Task: estimate the PBEsol with a finer k-mesh on r²SCAN+rVV10 geometries result for a ferroelectric o-phase (Pca21) Hf0.5Zr0.5O2 (001) layer between two grounded Ti-terminated TiN (111) contacts (8 cation planes thick, ordered alloy, rock-salt TiN strained to fit the film, abrupt single-domain model, polarization counted from cubic fluorite, with 1 O removed for each outermost cation at its top interface, polarized away from the top interface) (remark: the same calculation in HSE06 missed its lab check; the film became distorted at an interface).
Answer: electron barrier (interface that the polarization points toward) 0.35 eV